DFT results

formula	space group	case	theory	remark	surface energy γ [J/m2]
Pd4Cu5	I4/mmm	(110) surface, 5.7 Å film	r²SCAN	-	1.69
BaZnOS(100)	Pca2_1, orthorhombic	slab thickness = 12.5 Å	WC	doubtful: it includes the strain energy of another functional's geometry	0.51
HfVO4(001)	Pmmm, orthorhombic	slab thickness = 10.0 Å	HSE	doubtful: it includes the strain energy of another functional's geometry	0.73
Ba3IrC3N3(0001)	P6_3/m, hexagonal	slab thickness = 8.6 Å	HSE	doubtful: it includes the strain energy of another functional's geometry	0.56
Sr2TiPtO6(100)	I4/m, tetragonal	slab thickness = 8.2 Å	r²SCAN	-	1.45
Heusler ScCu2Ga(110)	-	slab thickness = 8.6 Å	HSE	doubtful: it includes the strain energy of another functional's geometry	1.52
LaYCu2O4	P-3m1	(11-20) surface, 7.3 Å film	MACE-MPA-0 (machine-learned potential)	-	0.79
SrGeV2O8(100)	C2/m, monoclinic	slab thickness = 8.4 Å	HSE	-	1.87
Li2SiO3(110)	Cmc2_1, orthorhombic	slab thickness = 9.3 Å	r2SCAN+D3(BJ)	doubtful: it includes the strain energy of another functional's geometry	1.29
V5GaAl2(100)	I4/mmm, tetragonal	slab thickness = 3.7 Å	GGA-PBEsol	-	2.14
Ba2CaCu2ZnO6(101)	P4/mmm, tetragonal	slab thickness = 7.3 Å	HSE12s	doubtful: it includes the strain energy of another functional's geometry	0.53
SiN2	Pa-3	(001) surface, 4.4 Å film	PET-OMat-S (machine-learned potential)	-	1.96
Hg3SSe2	Cc	(010) surface, 19.3 Å film	GGA-PBEsol	-	0.23
Ca2BeN2	I4/mmm	(100) surface, 3.5 Å film	GGA-PBEsol	-	1.06
Sc5GaN6	C2/m	(010) surface, 4.7 Å film	MACE-MPA-0 (machine-learned potential)	-	2.72
In5AsSb4(100)	Imm2, orthorhombic	slab thickness = 9.1 Å	r2SCAN+rVV10	doubtful: it includes the strain energy of another functional's geometry	0.55
TaNbWRu(110)	F-43m, cubic	slab thickness = 9.0 Å	HSE	doubtful: it includes the strain energy of another functional's geometry	3.21
MnFeSi(10-10)	P-62m, hexagonal	slab thickness = 10.9 Å	PET-OMat-S (machine-learned potential)	-	2.32
BaMnP2Se8(11-20)	P-3, trigonal	slab thickness = 9.1 Å	WC	doubtful: it includes the strain energy of another functional's geometry	0.27
Cs2K2HgSb2(11-20)	R-3m, rhombohedral	slab thickness = 12.2 Å	r²SCAN	-	0.21
Sc2FeC2(001)	C2/m, monoclinic	slab thickness = 10.8 Å	r2SCAN+rVV10	doubtful: it includes the strain energy of another functional's geometry	2.40
NaPdO6I(11-20)	P312, trigonal	slab thickness = 7.7 Å	PET-OMat-S (machine-learned potential)	-	1.15
RuB2(100)	Pmmn, orthorhombic	slab thickness = 4.3 Å	r2SCAN+rVV10	doubtful: it includes the strain energy of another functional's geometry	3.15
GaI2(100)	C2, monoclinic	slab thickness = 20.6 Å	PET-OMat-S (machine-learned potential)	-	0.02
Cr4AuGeC2	P-6m2	(11-20) surface, 4.3 Å film	MACE-MPA-0 (machine-learned potential)	-	1.98
Pd2Ni3GeSi3(010)	Amm2, orthorhombic	slab thickness = 16.1 Å	HSE	doubtful: it includes the strain energy of another functional's geometry	1.62
Sr3SiO(100)	Pnma, orthorhombic	slab thickness = 10.6 Å	SevenNet-l3i5+D3(BJ) (machine-learned potential)	-	0.57
Mg2Ru2Sn(100)	P4/mbm, tetragonal	slab thickness = 6.6 Å	r2SCAN+SOC	doubtful: it includes the strain energy of another functional's geometry	1.54
ScCuSe2(11-20)	P3m1, trigonal	slab thickness = 15.5 Å	PBEsol+U	doubtful: it includes the strain energy of another functional's geometry	0.60
TlPbBr3	Cmcm	(100) surface, 8.7 Å film	GGA-PBEsol	-	0.20
FrKI2(10-10)	R-3m, rhombohedral	slab thickness = 12.0 Å	mBEEF	doubtful: it includes the strain energy of another functional's geometry	0.24
HfTi2N(100)	Cmmm, orthorhombic	slab thickness = 6.8 Å	r2SCAN+SOC	-	2.08